[MN15-L] YHBr2 (P63/mmc), +2.4% biaxial strain in the (0001) plane: calculated minimum direct energy gap = 4.340 eV
[hybrid DFT (HSE06)] Br6 Ir1 K2 Li1 (P3̄m1, no. 164): calculated minimum direct energy gap = 3.083 eV
[hybrid DFT (HSE06)] pyrite-type palladium dinitride (Pa3̄, no. 205): calculated minimum direct energy gap = 0.511 eV
[hybrid DFT (HSE06)] ordered Ge₀.₂₅Si₀.₇₅ (P6̄m2, no. 187), biaxially strained by -3% in the (0001) plane, cell otherwise fixed: calculated minimum direct energy gap = 1.924 eV